First-principles data

Crystal; Symmetry; System; Functional; Work function [eV]
Sc2AsSe(10-14); #166; -; DFT-r2SCAN; 3.29
Ti5V4C6; C2/m; (13-2) surface; DFT-r2SCAN; 4.31
LiRh4In5(110); #65; -; r2SCAN+rVV10; 4.07
FeB-type YPt(101); #62; -; DFT-PBEsol; 2.75
La3Bi2Se; P-3m1; (10-12) surface; r2SCAN+rVV10; 3.17
ThMnB2(112); #62; -; DFT-r2SCAN; 3.33
Ti8N9(001); #12; -; DFT-r2SCAN; 3.38
Ba2ThTaO6(114); #87; -; DFT-r2SCAN; 2.29
Li4Ir3Al5(100); #44; -; DFT-r2SCAN; 4.21
PdAu6Cd; I4/mmm; (114) surface; DFT-r2SCAN; 4.96
Mg2Ta2Mo3N8; Cmcm; (011) surface; DFT-r2SCAN; 3.92
Y6Zr3NbSn6(11-22); #149; -; DFT-r2SCAN; 3.58